First-principles data

| formula | theory | remark | relative energy of the surface-bond-cleaving geometry versus the lowest-lying intact geometry [eV] |
|---|---|---|---|
| cluster of 6 Ir atoms on the clean β-Mo2N(001) surface | PBEsol | the same calculation in r2SCAN+rVV10 missed its lab check; reactions weren't searched for, so a lower one may exist | -0.48 |
| cluster of 5 W atoms on the bare GaN(10-10) surface | r2SCAN+rVV10 | this method missed its lab check; reactions weren't searched for, so a lower one may exist | -1.44 |
| Au_6 cluster on the bare buckled-dimer Si(100) surface in its p(2×2) cell | r2SCAN+rVV10 | this method missed its lab check; reactions weren't searched for, so a lower one may exist | -0.57 |
| W_6 on α-cristobalite SiO2(101) with 4.9 F/nm² | r2SCAN+rVV10 | this method missed its lab check; reactions weren't searched for, so a lower one may exist | -2.51 |
| Cu3 supported on 4H-SiC(0001) with one H bonded to every surface Si atom | r2SCAN+rVV10 | this method missed its lab check; reactions weren't searched for, so a lower one may exist | -0.86 |
| adsorbed iridium cluster of 4 atoms on clean α-MoO3(010) | r2SCAN+rVV10 | this method missed its lab check; reactions weren't searched for, so a lower one may exist | -0.50 |
| Rh 6-atom cluster supported on TiN(111) with a complete O layer occupying the next layer of N sites | r2SCAN+rVV10 | an idealized termination; this method missed its lab check; reactions weren't searched for, so a lower one may exist | -0.21 |
| Mo4 cluster on Ir(111) | r2SCAN+rVV10 | this method missed its lab check; reactions weren't searched for, so a lower one may exist | -0.19 |
| Mo_2/1T-PtSe2 (monolayer) | r2SCAN+rVV10 | this method missed its lab check; reactions weren't searched for, so a lower one may exist | -3.51 |
| a 6-atom Al cluster on bare Ge(100), with buckled dimers (p(2×2)) | r2SCAN+rVV10 | this method missed its lab check; reactions weren't searched for, so a lower one may exist | 0.07 |
| a 4-atom Co cluster on Ru(0001), with a quarter layer of O in hcp hollows (2×2) | r2SCAN+rVV10 | the slab's magnetism may be an artefact; this method missed its lab check; reactions weren't searched for, so a lower one may exist | -0.65 |
| Ru_3/θ-TaN(0001):NH (1 ML, on the next N sites) | PBEsol | an idealized termination; the same calculation in r2SCAN+rVV10 missed its lab check; reactions weren't searched for, so a lower one may exist | -0.64 |
| 3-atom Ir cluster on β-Si3N4(10-10) with 4.5 NH2 and 4.5 NH per nm² | r2SCAN+rVV10 | this method missed its lab check; reactions weren't searched for, so a lower one may exist | -0.49 |
| a 2-atom Ru cluster on monolayer 1T-HfS2 | r2SCAN+rVV10 | this method missed its lab check; reactions weren't searched for, so a lower one may exist | -1.06 |
| a 6-atom Al cluster on Pt(111) | r2SCAN+rVV10 | this method missed its lab check; reactions weren't searched for, so a lower one may exist | -1.55 |
| a 6-atom Pt cluster on bare wurtzite ZnO(10-10) | r2SCAN+rVV10 | this method missed its lab check; reactions weren't searched for, so a lower one may exist | -0.26 |